- SeTeZr in C2/m, ε_[100] = -0.8%, uniaxial: r2SCAN+SOC mean density of states in a window of roughly ±0.2 eV centred on EF 0.107 states/eV per atom
- BeCdSSe in Pmn2₁, (001) biaxial strain, ε = +0.8%: r2SCAN lowest optical-branch frequency at the BZ center (negative for an imaginary mode) 47.65 cm-1, average electronic part of the relative permittivity 5.621, long-wavelength index of refraction (isotropic average) 2.371
- AuHfMg₂ in F4̄3m: LDA enthalpy of formation -0.25 eV per atom
- HfMoP₄Ta₂ in Pmm2: PBEsol elastic-constant Debye temperature TD 458.6 K
- ordered Mo₃Sn₀.₅Ge₀.₅ in Pm3̄: PBEsol mean density of states in a window of roughly ±0.4 eV centred on EF 0.527 states/eV per atom, Hill shear modulus 117.8 GPa, VRH-averaged elastic modulus E 304.3 GPa, highest Gamma-point phonon wavenumber of the calculated cell 255.5 cm-1, excess enthalpy over a mechanical mixture of Pm3̄n Mo₃Ge and Pm3̄n Mo₃Sn 18.08 meV atom⁻¹, VRH Poisson's ratio 0.292
- MgNiP in I4/mmm: r2SCAN volume per atom 14.0 Å³ per atom
- AuTiZn₂ in F4̄3m: PBEsol ρ(300 K) 36.6 uOhm cm
- silicon (Si) in P2₁/m, under 2 GPa pressure: r2SCAN0 calculated direct band gap 1.565 eV; vs expt.: Si (diamond, Fd-3m) at ambient pressure: smallest direct gap = 3.4 eV (approximate)
- ordered AlAs₀.₂Sb₀.₈ in R3m, ε_[11̄00] = +3%, uniaxial: r2SCAN (remark: without LO-TO splitting) ω_max(Γ) 356 cm-1
- Cl₂Se₂Zr in P1̄: PET-OMAD-S+D3(BJ) (machine-learned potential) (remark: without LO-TO splitting) ω_max(Γ) 322 cm-1
- CInTaTi in P6̄m2: HSE06 volume per atom 15.0 Å³ per atom
- K2BaMgP2 in P-4m2: PBEsol calculated direct band gap 0.780 eV
- Ag₃FrP₂Rb₂ in R3̄m: r2SCAN lowest optical-branch frequency at the BZ center (negative for an imaginary mode) 42.95 cm-1
- bismuth oxide (Bi₂O₃) in R3̄c: PBEsol enthalpy of formation -1.22 eV per atom; vs expt.: Bi2O3 (monoclinic, P21/c): formation enthalpy = -574 kJ/mol (298 K)
- HfO₆Pd₂ in P3̄1m: PBEsol elastic-constant Debye temperature TD 507.8 K
- Al3P2Sb in I-4m2, on the lattice of Al3P2As: PBEsol calculated direct band gap 0.971 eV
- Rb3Tl2InO6 in C2/m: r2SCAN electron effective mass m* 0.31 mₑ
- SrCu2Si in P63/mmc: PBEsol ρ(300 K) 14.6 uOhm cm
- 3R-molybdenum disulfide: HSE06+D3 calculated E_gap 1.58 eV
- AlAsGa₂InP₃ in Cm: HSE06 calculated E_gap 1.93 eV
- Mg₂S₄Si in Fd3̄m: PBEsol enthalpy of formation -1.06 eV per atom
- ordered MgS₀.₅Se₀.₅ in P4̄m2, (100) biaxial strain, ε = +1%: PET-MAD-S 1.6 (machine-learned potential) mean phonon thermal conductivity κph at a temperature of 300 K 21.14 W/mK, basal-plane (⊥ c) lattice thermal conductivity at T = 300 K 22.86 W/mK, c-axis phonon thermal conductivity κph at T = 300 K 17.71 W/mK, Tr(κL)/3 at 300 K with zero isotopic mass variance 22.76 W/mK
- HfPdSc₂ in P4/mmm, in the unit cell of Sc₂HfCu: MS2 calculated E_gap 0.00 eV
- Cl₆Na₂PbSn in R3, -3% [0001] uniaxial strain, lateral dimensions fixed: r2SCAN mean nearest-neighbour (NN) spacing 2.725 Å, shortest center-to-vertex distance in the Cl coordination polyhedron 2.710 Å, largest Cl–ligand distance in the first coordination shell 3.019 Å